When the NbCrN(101) surface (space group P4/nmm) (d<sub>slab</sub> = 8.3 Å) is calculated with PBEsol+DMFT, the largest lasting moment of a d shell in the paramagnet is 1.322 μB, the largest instantaneous moment of a d shell is 2.494 μB and the mass enhancement of the quasiparticles is 1.652.
We ran PBEsol+DMFT on CrAl8 (space group I4/mmm) and found that its largest lasting moment of a d shell in the paramagnet is 2.613 μB and its largest instantaneous moment of a d shell is 3.097 μB.
When Pd<sub>2</sub>Pt (space group P-1) is calculated with PBEsol+DMFT, the largest lasting moment of a d shell in the paramagnet is 0.087 μB, the largest instantaneous moment of a d shell is 0.743 μB and the mass enhancement of the quasiparticles is 1.104.
When Mo3VSe4Te4 (space group P3m1) is calculated with PBEsol+DMFT, the largest lasting moment of a d shell in the paramagnet is 0.703 μB and the largest instantaneous moment of a d shell is 1.948 μB.
When a neutral Bi vacancy in MnPd6Bi (space group P4/mmm) (32-atom cell) is calculated with PBEsol+DMFT, the largest lasting moment of a d shell in the paramagnet is 4.214 μB and the largest instantaneous moment of a d shell is 4.282 μB.
When LaFeO<sub>3</sub> perovskite (space group Pnma) is calculated with PBEsol+DMFT, the largest lasting moment of a d shell in the paramagnet is 4.651 μB and the largest instantaneous moment of a d shell is 4.682 μB.
When Co7Ni (space group Fm-3m) is calculated with PBEsol+DMFT, the largest lasting moment of a d shell in the paramagnet is 0.834 μB and the largest instantaneous moment of a d shell is 1.635 μB.
When FeIr<sub>2</sub>Ni<sub>8</sub> (space group C2/m) is calculated with PBEsol+DMFT, the largest lasting moment of a d shell in the paramagnet is 2.559 μB and the largest instantaneous moment of a d shell is 2.776 μB.